{"formula": "ZrSi₂ (zirconium disilicide)", "sg": "Cmcm, no. 63", "case": "cleavage fracture on (100) planes, C49 structure, axes c < a < b, cut through an atomic plane whose atoms are split between the two faces, 1 Zr + 1 Si per cell outermost on one face and 1 Zr + 3 Si per cell on the other", "xc": "PBEsol on rescaled r2SCAN geometries", "remark": "not checked against measurements; may be of another magnetic state; this cut was chosen for its relaxed work, and a flat one may break fewer bonds", "rigid work of separation (both faces together, unrelaxed) [J/m²]": 4.59, "peak traction (in rigid separation, estimated at r2SCAN's peak opening) [GPa]": 27.3}
{"formula": "HfS2", "sg": "P-3m1", "case": "cleavage on the (10-10) plane, 1T polytype, cut between atomic planes 1.05 Å apart, with S outermost on both sides", "xc": "optB88-vdW on rescaled r2SCAN+rVV10 geometries", "remark": "not checked against measurements", "rigid work of separation (both faces together, unrelaxed) [J/m²]": 2.17, "peak traction (in rigid separation, estimated at r2SCAN+rVV10's peak opening) [GPa]": 14.7}